DFT results

[HSE06] PbIBr, sheet (remark: doubtful: it includes the strain energy of another functional's geometry): enthalpy of mixing from the two-dimensional end members PbI2 and PbBr2 of the same structure type = 3.109 meV/atom